Calculated properties

Formula & Symmetry & System & Theory & Result \\
\hline
tetragonal Ni5PdSe8 & I-4m2, #119 & neutral V_Ni (4-fold site), calculated in a cell of 28 atoms & PBEsol+DMFT & largest lasting moment of a d shell in the paramagnet 0.113 μB; largest instantaneous moment of a d shell 1.093 μB \\
orthorhombic BaIn6Mg2Sr & C222, #21 & - & LDA & density of states within about 0.4 eV of the Fermi level 0.329 states/eV per atom \\
orthorhombic Ba4O10Ru3 & Cmce, #64 & P_O (site 1 of 4), 1-in-20 replacement & PBEsol & density of states within about 0.4 eV of the Fermi level 0.502 states/eV per atom; spin polarisation near the Fermi level -10.93 %; net spin moment of the cell 2.601 μB; largest spin moment on one atom 0.475 μB \\
tetragonal PbSe2Sn & P4/nmm, #129 & - & PBEsol & formation energy -0.49 eV per atom \\